Calculated properties

optPBE-vdW gives a (111)-oriented Zr₆In₂N surface [No. 225] (film 20.6 angstroms in thickness) a DOS near EF (about ±0.2 eV) of 1.275 states/eV per atom.
HSE06+D3(BJ) predicts that the Hf_Sb defect in ordered BiSbS₀.₅Te₂.₅ [No. 2] (1 of 6 replaced) (remark: doubtful) has an energy of substitution of -2.29 eV.
optB88-vdW predicts that the Ge_Ga defect (site 1 of 3) in ordered In₀.₂₅Ga₀.₇₅Te₀.₇₅Se₀.₂₅ [No. 156] (1 of 12 replaced) has a theoretical widest gap in the density of states around EF of 0.224 eV and a theoretical energy of the lowest unoccupied state relative to the highest occupied state of 0.000 eV.
EAM (force field) predicts that Ag₄Al [No. 87] has a C44 of 43.83 GPa, a ν (Hill average) of 0.361, a polycrystalline longitudinal elastic wave velocity vl of 3.913 km/s, a transverse elastic wave velocity in the polycrystal of 1.827 km/s and an elastic Debye temperature θD of 238.6 K.
HSE predicts that CeNiSi4 [Cmcm] has a formation energy of -0.46 eV per atom.
GGA-PBEsol gives Ni3AgIn2 [P-6m2] a DOS near EF (about ±0.4 eV) of 0.742 states/eV per atom.
r²SCAN+rVV10 gives Pt₃AuZn₂ [No. 123] a DOS near EF (about ±0.4 eV) of 0.312 states/eV per atom.
HISS predicts that the O_S defect in ordered Cs₁.₅K₀.₅S [No. 115] (1 of 8 replaced) has a theoretical widest gap in the density of states around EF of 2.987 eV and a theoretical energy of the lowest unoccupied state relative to the highest occupied state of 2.987 eV.